Simulation summary

1. rearranged form of amorphous Si3N4 with F and NH, after replacing 5.2 N per nm² by 3 F each, removal of one surface atom as SiF4(g), surface unit cell of 1.16 nm²: r2SCAN+rVV10 (remark: not checked against measurements; a rebuilt layer, which a real surface needn't reach; an upper bound; one patch of a glass that a learned potential made) ΔE_removal at the most favorable site found, with any ligands drawn from the surface 0.70 eV
2. I/Cu(110) with 5.6 I atoms nm⁻² adsorbed on the originally clean surface, removal of one surface atom as Cu(g), surface unit cell of 0.72 nm²: r2SCAN+rVV10 (remark: not checked against measurements; an upper bound) ΔE_removal at the most favorable site found, with any ligands drawn from the surface 4.28 eV
3. initially bare Pt(111), after adsorbing 15.0 H per nm², removal of one surface atom as PtH(g), 0.80 nm² cell: r2SCAN+rVV10 (remark: not checked against measurements; a rebuilt layer, which a real surface needn't reach; an upper bound) ΔE_removal at the most favorable site found, with any ligands drawn from the surface 6.29 eV
4. fluorinated bixbyite In2O3(111), with 3.4 bridging F per nm², after replacing 3.4 O per nm² by 2 F each, removal of one surface atom as InF3(g), 1.78 nm² cell: rev-vdW-DF2//r2SCAN+rVV10 (remark: not checked against measurements; a rebuilt layer, which a real surface needn't reach; an upper bound) ΔE_removal at the most favorable site found, with any ligands drawn from the surface 4.28 eV
5. initially bare Ge(100), with buckled dimers (p(2×2)), after adsorbing 4.7 H per nm², removal of one surface atom as GeH2(g), 1.28 nm² cell: HSE06//r2SCAN+rVV10 (remark: not checked against measurements; an upper bound) ΔE_removal at the most favorable site found, with any ligands drawn from the surface 4.74 eV
6. I/Ag(111) with 10.4 I atoms nm⁻² adsorbed on the originally clean surface, removal of one surface atom as Ag(g), surface unit cell of 0.86 nm²: RPBE//r2SCAN+rVV10 (remark: not checked against measurements; a rebuilt layer, which a real surface needn't reach; an upper bound) ΔE_removal at the most favorable site found, with any ligands drawn from the surface 1.87 eV
7. Si0.5Ge0.5(100)-(2×1), with one H on each dimer atom, after adsorbing 13.1 O per nm², removal of one surface atom as SiH(g), 1.23 nm² cell: RPBE//r2SCAN+rVV10 (remark: not checked against measurements; a rebuilt layer, which a real surface needn't reach; an upper bound; one random arrangement of the alloy) ΔE_removal at the most favorable site found, with any ligands drawn from the surface 4.84 eV
8. rearranged form of bare C54-TiSi2(001), after adsorbing 5.1 H per nm², removal of one surface atom as SiH4(g), surface unit cell of 1.57 nm²: r2SCAN+rVV10 (remark: not checked against measurements; an upper bound) ΔE_removal at the most favorable site found, with any ligands drawn from the surface 1.60 eV
9. initially clean monoclinic HfO2(-111) with 6.9 O per nm² each replaced by 2 Cl, removal of one surface atom as HfCl4(g), surface unit cell of 1.31 nm²: HSE06//r2SCAN+rVV10 (remark: not checked against measurements; a rebuilt layer, which a real surface needn't reach; an upper bound) ΔE_removal at the most favorable site found, with any ligands drawn from the surface 0.07 eV
10. HCl-adsorbed a-Al2O3 (9.9 HCl/nm², initially bare surface), removal of one surface atom as AlCl3(g), surface unit cell of 1.11 nm²: HSE06//r2SCAN+rVV10 (remark: not checked against measurements; a rebuilt layer, which a real surface needn't reach; an upper bound; one patch of a glass that a learned potential made) ΔE_removal at the most favorable site found, with any ligands drawn from the surface 1.53 eV
11. partially Br-substituted Si(110):H (one H per top Si atom, 0.8 H nm⁻² exchanged for Br), removal of one surface atom as SiBr(g), surface unit cell of 1.25 nm²: RPBE//r2SCAN+rVV10 (remark: not checked against measurements; an upper bound) ΔE_removal at the most favorable site found, with any ligands drawn from the surface 4.48 eV
12. HF-adsorbed anatase TiO2(101) (1.7 HF/nm², initially bare), removal of one surface atom as H2O(g), surface unit cell of 1.16 nm²: r2SCAN+rVV10 (remark: not checked against measurements; an upper bound) ΔE_removal at the most favorable site found, with any ligands drawn from the surface 1.70 eV
13. initially clean amorphous InGaZnO4 with 0.9 O atoms per nm² each replaced by 2 Br, removal of one surface atom as ZnBr2(g), surface unit cell of 1.16 nm²: r2SCAN+rVV10 (remark: not checked against measurements; an upper bound; one patch of a glass that a learned potential made) ΔE_removal at the most favorable site found, with any ligands drawn from the surface 4.48 eV
14. TiN(111), with a full layer of O in the places of the next N, after adsorbing 9.7 F per nm², removal of one surface atom as TiF(g), surface unit cell of 0.93 nm²: rev-vdW-DF2//r2SCAN+rVV10 (remark: not checked against measurements; a rebuilt layer, which a real surface needn't reach; an upper bound) ΔE_removal at the most favorable site found, with any ligands drawn from the surface 8.10 eV
15. H adsorbed on clean diamond C(100)-2×1 with unbuckled dimers, 23.7 atoms/nm², removal of one surface atom as CH4(g), surface unit cell of 1.01 nm²: RPBE//r2SCAN+rVV10 (remark: not checked against measurements; a rebuilt layer, which a real surface needn't reach; an upper bound; r2SCAN+rVV10's magnetism here may be an artefact) ΔE_removal at the most favorable site found, with any ligands drawn from the surface 2.24 eV
16. hydroxylated monoclinic ZrO2(-111), with 4.5 bridging OH per nm², after replacing 4.5 OH per nm² by Cl, removal of one surface atom as ZrCl4(g), surface unit cell of 1.33 nm²: r2SCAN+rVV10 (remark: not checked against measurements; an upper bound) ΔE_removal at the most favorable site found, with any ligands drawn from the surface 8.78 eV